Computed values

crystal & case & method & remark & result \\
\hline
InGaZnO$_{4}$:Se (R3m) at a doping concentration of 7.7×10²⁰ cm⁻³ (1.56% of O replaced) & layered crystal, Ga and Zn never sharing a layer, neutral dopant supercell, 3m site bonded to 1 Ga and 3 Zn, cell not relaxed after doping (undoped r2SCAN lattice), no spin-orbit & r²SCAN & not checked against measurements; another form is close in energy, and other methods may prefer it; the valence band edge is ill-defined & calculated mean energy of the in-gap impurity band above the valence band maximum 0.33 eV; calculated E$_{min}$ − E$_{VBM}$ for the impurity band in the gap 0.18 eV; calculated upper edge of the in-gap impurity band relative to the VBM 0.44 eV; occupied fraction of the impurity-derived gap states 100 %; proportion of the impurity-induced gap states residing on selenium 32 %; in-gap IB weight on the NN atoms of Se 17 % \\
MgZnO$_{2}$, Pmc2₁ phase, with 12.5% of Mg replaced by Hf (2.6 × 10^21 cm^-3) & ordered alloy, periodic neutral dopants, undoped r2SCAN lattice parameters, site sym. m, w/o SOC & LAK on r2SCAN geometries & not checked against measurements; the host is distorted throughout the cell & calculated mean energy of the in-gap impurity band above the valence band maximum 3.04 eV; calculated E$_{min}$ − E$_{VBM}$ for the impurity band in the gap 2.33 eV; calculated upper edge of the in-gap impurity band relative to the VBM 3.28 eV; occupied fraction of the impurity-derived gap states 100 %; proportion of the impurity-induced gap states residing on hafnium 14 %; in-gap IB weight on the NN atoms of Hf 17 % \\